Simulation summary

At the hybrid DFT (HSE06) level, the (010) surface of CaMg3Zn (space group P21/m) (8.5 Å film) shows a work function of 3.36 eV.
According to PET-OMat-S (machine-learned potential), Ge4P5N3 (space group R3, no. 146) (remark: doubtful: the cell and its end members may not have kept one structure) has an energy of mixing from GeN2 and GeP2 in the Pa-3 structure of 118.8 meV/atom.